At the ωB97X-D3(BJ) level, gaseous Mo(NMe2)3 (name: tris(dimethylamido)molybdenum) shows a stockholder (Hirshfeld) charge on Mo of 0.59 e, a Hirshfeld charge on each NMe2 ligand of -0.20 e, a spin population (Hirshfeld) of the molybdenum atom of 2.68 and a spin population on each dimethylamido group from Hirshfeld partitioning of 0.11.